[r²SCAN+U and HSE06] Fe5Si3O12 (Cc, monoclinic): elastic constant C46 = -0.4 GPa
[r²SCAN + spin-orbit coupling] Sr2AgSbO6 (P21/c, monoclinic), p-type carriers (remark: The undoped crystal's own electrons and holes change the coefficient by 10 μV/K or more up to 10¹⁸ per cm³ at 900 K, and the second set's often at heavier doping and lower temperature too. Those values hang on the gap, and on giving electrons and holes the same relaxation time. r2SCAN usually makes a gap too narrow. HSE06 gives these bands a gap of 2.50 eV): Seebeck coefficient α for a doping density of 1e+18/cm³ at 600 K = 795 uV/K, Seebeck coefficient α for a doping density of 1e+19/cm³ at 600 K = 596 uV/K, Seebeck coefficient α for a doping density of 1e+20/cm³ at 600 K = 400 uV/K, Seebeck coefficient α for a doping density of 1e+21/cm³ at 600 K = 211 uV/K
[r2SCAN meta-GGA] Nb5Si3 (I4/mcm): pressure dependence ∂νi/∂P of the highest-frequency vibration = 4.4 cm-1/GPa, mode Grüneisen parameter γ(ω_max) = 2.11, min. Grüneisen γ (modes ≥ 50 cm-1) = 1.1, modulus of volume elasticity = 199 GPa
[r2SCAN meta-GGA] MnP-type nickel monosilicide (Pnma, orthorhombic): electrical resistivity along the a axis at room temperature = 8.9 micro-ohm cm, ρb(300 K) = 9.6 micro-ohm cm, resistivity parallel to c at room temperature = 9.4 micro-ohm cm [expt.: resistivity = 10.5 μΩ cm (298 K), resistivity = 20.2 μΩ cm (293 K)]
[r2SCAN meta-GGA] NaY(BH4)4 (C2221): volume per atom = 10.8 Å3/atom
[r²SCAN+rVV10] BaSr2MnS4 (Cmcm, orthorhombic) (remark: has imaginary modes; without LO-TO splitting): highest-frequency Γ mode without LO–TO splitting = 344 cm-1
[r2SCAN meta-GGA] BiInTeO6 (P-31c, trigonal): wavenumber of the most intense infrared band = 374 cm-1, integrated IR intensity (strongest peak) = 1927 km/mol, total infrared intensity = 8766 km/mol, highest longitudinal-optic (LO) polar mode frequency = 687 cm-1
[HSE06 hybrid DFT] Al5C3N (P63mc): clamped-ion dielectric permittivity ε(∞) = 6.30, n = 2.51, birefringence = 0.116, below-gap reflectance = 0.185, electronic polarizability = 15.5 Å³ per formula unit